Simulation summary

- CdSb (#61): r2SCAN+rVV10 electron effective mass 0.16 m_e [experiment: electron mass = 0.15 m_e (density-of-states)]
- RbHgCl2F (#11): r2SCAN+rVV10 electron effective mass 0.57 m_e
- LaF3 (#62): r2SCAN electron effective mass 46.00 m_e
- paraelectric LiNbO3 (#167): r2SCAN electron effective mass 0.65 m_e
- Cu2PS5 (#1): r2SCAN+rVV10 electron effective mass 1.10 m_e
- C16H16NOP (P21): r2SCAN+rVV10 electron effective mass 17.00 m_e
- BaLa5Cr5TiO18 (#143): r2SCAN+U electron effective mass 4.60 m_e
- C9H18N4O6 (#1): r2SCAN+rVV10 electron effective mass 9.30 m_e
- K3AmSb2O6 (#164): r2SCAN electron effective mass 2.00 m_e
- Na2B2O4(OH)4·6H2O (#2): r2SCAN+rVV10 electron effective mass 2.20 m_e
- RaCuFeCmO5 (#99): r2SCAN+U electron effective mass 1.00 m_e
- Li4SrBi2 (#166): r2SCAN electron effective mass 0.37 m_e
- SrMn(SO4)2 (#148): r2SCAN+U electron effective mass 0.87 m_e
- RbMnO4 (Pnma): r2SCAN electron effective mass 6.30 m_e
- C5H5NO3S (#14): r2SCAN+rVV10 electron effective mass 2.30 m_e
- La3In5S12 (#230): r2SCAN+rVV10 electron effective mass 0.30 m_e
- Li2TlCrBr6 (#146): r2SCAN+U+rVV10 electron effective mass 2.40 m_e
- C20H28N2O4 (#2): r2SCAN+rVV10 electron effective mass 2.30 m_e
- RbLiWBr6 (#15): r2SCAN+U+rVV10 electron effective mass 4.00 m_e
- LuPuO4 (#123): r2SCAN electron effective mass 1.80 m_e
- C2H6P2S6 (P21/c): r2SCAN+rVV10 electron effective mass 1.30 m_e
- VO(SeO3) (#14): r2SCAN+U electron effective mass 2.70 m_e
- C20H14ClNO4 (#2): r2SCAN+rVV10 electron effective mass 19.00 m_e
- Na3LiTi2Se6 (C2/m): r2SCAN electron effective mass 2.20 m_e
- CsZnBr3 (#12): r2SCAN+rVV10 electron effective mass 0.38 m_e
- K3PO3Se (P21/m): r2SCAN electron effective mass 0.42 m_e
- C10H11Cl2NO2 (Pc): r2SCAN+rVV10 electron effective mass 17.00 m_e
- KBeAcF6 (#11): r2SCAN electron effective mass 0.55 m_e
- LiAgS (#67): r2SCAN electron effective mass 0.49 m_e
- RbTl2SF (#11): r2SCAN+rVV10 electron effective mass 0.53 m_e
- BaNb2O6 (#162): r2SCAN electron effective mass 2.50 m_e
- Rb3AsSe4 (#62): r2SCAN+rVV10 electron effective mass 0.82 m_e